La5ZnPb3 (P63/mcm), neutral Pb on the Zn site, 36-atom cell by DFT-r2SCAN -> density of states N(E) averaged over approximately EF ± 0.4 eV 0.967 states/eV per atom
BeZn3SeTe3 (Cm) by DFT-PBEsol -> polycrystalline transverse sound velocity 2.220 km/s, Debye temperature ΘD from the average sound velocity 252.2 K
MoAl5 (P6322) by r²SCAN-L -> density of states N(E) averaged over approximately EF ± 0.4 eV 0.205 states/eV per atom
RuNi (P3m1), (11-20) surface, 5.3 Å film by DFT-HSE06 (remark: doubtful) -> workfunction 4.22 eV
Ti2Ir3Sn2 (R3m) by DFT-r2SCAN -> length of lattice vector a 4.409 angstrom, lattice constant c 21.64 angstrom, D_calc 12.44 g cm⁻³, mean NN distance 2.662 angstrom, shortest interatomic distance 2.632 angstrom
SrPd2GaSn (P4/nmm), (100) surface, 6.9 Å film by DFT-r2SCAN -> workfunction 3.61 eV
ThAu2In (Fm-3m), (110) surface, 5.0 Å film by DFT-r2SCAN (remark: doubtful) -> density of states N(E) averaged over approximately EF ± 0.2 eV 0.681 states/eV per atom
YMn4Si2 (Cmmm), (110) surface, 14.7 Å film by r²SCAN+rVV10 (remark: doubtful: it includes the strain energy of another functional's geometry) -> γ_surf 2.85 J/m^2